[r2SCAN meta-GGA] amorphous InGaZnO4 (cooled at 3 K/ps), Ga atom (bonded to 4 O; 3.10 Å from the defect) at an O vacancy (charge +2; the missing O was bonded to 1 In, 1 Ga and 2 Zn; nearest metals Zn at 2.1 Å, Zn at 2.3 Å, In at 2.5 Å, Zn at 3.0 Å and Ga at 3.1 Å) (remark: not checked against measurements; a learned potential made the glass; includes a lasting rearrangement of the glass; without the cell's charged background, about 0.2 eV higher per unit of positive charge; with the core hole its sign may differ): Ga 1s XPS binding energy shift (initial-state approximation) referenced to the mean of all Ga sites in the defect-free film = 0.01 eV, initial-state ΔBE(Ga 1s) vs. the same atom without the defect = -0.16 eV